Simulation summary

germanium, indium–vacancy pair, at the measured lattice, charge 0, spin 1/2, about C2h symmetry, nucleus: Ge with 4 Ge at 2.45 to 2.49 Å, 2.49 Å from the atom with the most spin, mean of 2 alike
functional: DD-PBE0 on HSE06 geometries
remark: probably depends on the cell's size; sensitive to the k-mesh; rough, as it's sensitive to the k-mesh; the isotropic part lacks core polarization
isotropic ⁷³Ge hyperfine coupling a: -6.96 MHz
axial ⁷³Ge hyperfine coupling b (A∥ = a + 2b): -0.17 MHz

argutite (germania), germanium-site mercury, charge -1, spin 1/2, about D2h symmetry, nucleus: Ge with 6 O at 1.78 to 1.93 Å, 3.5 Å from the atom with the most spin, mean of 4 alike
functional: HSE
remark: the isotropic part lacks core polarization
isotropic ⁷³Ge hyperfine coupling a: 1.17 MHz
axial ⁷³Ge hyperfine coupling b (A∥ = a + 2b): -0.05 MHz